{"formula": "(0001)-oriented α-quartz (SiO2) with 9.7 × 10¹⁴ geminal surface hydroxyls per cm²", "case": "etch step (*O)2SiF(OH) + HF(g) + H2O(g) → (*O)2SiF2 + H2O(g) + H2O(g) (HF replacing OH, with H2O as the proton's relay), A_cell = 1.44 nm²", "xc": "transition-state theory on RPBE//r2SCAN+rVV10", "remark": "r2SCAN+rVV10 missed its lab check on barriers", "log10 of the rate constant of crossing the barrier in s⁻¹ (from the adsorbed state, 25 °C)": -7.8, "log10 of the rate constant of crossing the barrier in s⁻¹ (from the adsorbed state, 250 °C)": 0.9, "log10 of the rate constant of crossing the barrier in s⁻¹ (from the adsorbed state, 600 °C)": 5.5}